ZrCdN₂ [P3m1] was studied in PET-MAD-S 1.6 (machine-learned potential), where its formation energy equals -0.9 eV/atom.
K2PtCl6-type MoRb₂Br₆ was studied in HSE06, where its formation energy equals -1.3 eV/atom.
FeGa₂Ag₃SeS₅ [P1] was studied in r2SCAN, where its formation energy equals -0.5 eV/atom.
PtSiS [Pca2₁] was studied in HSE06, where its formation energy equals -0.9 eV/atom.
Within r2SCAN+D3(BJ), AuCu₃Te₂ [I4₁32] (remark: doubtful: it includes the strain energy of another functional's geometry) is found to have a formation energy of 0.1 eV/atom.
Within HSE06, MgLaAu2Zn2 [C2/m] is found to have a formation energy of -0.6 eV/atom.
Within rev-vdW-DF2, Mo₃S₅Se [R3] is found to have a formation energy of -0.8 eV/atom.
Mg₄Sr₄Ba [I4/mmm] was studied in TM (remark: doubtful: it includes the strain energy of another functional's geometry), where its formation energy equals 0.0 eV/atom.